Calculated properties

Task: estimate the CHGNet 0.3.0 (machine-learned potential) result for AgNi (P4/mmm).
Answer: cell volume per atom 14.4 Å3/atom

Task: estimate the HSE06@PBE result for a 2D sheet of ordered In0.5Ga0.5S0.25Se0.75 (isotropic in-plane strain of -0.75%) (remark: doubtful).
Answer: electron affinity (EA) 3.78 eV

Task: estimate the GGA-PBE result for Na2NbSbO6 (R-3) (R-3 order with 100% unlike pairs).
Answer: cell volume per atom 13.5 Å3/atom

Task: estimate the PET-OMat-S+D3(BJ) (machine-learned potential) result for ZrPtGe (F-43m).
Answer: longitudinal sound velocity vl (polycrystalline) 4.915 km/s, polycrystalline transverse sound velocity 2.452 km/s and Debye characteristic temperature from elastic data 305.1 K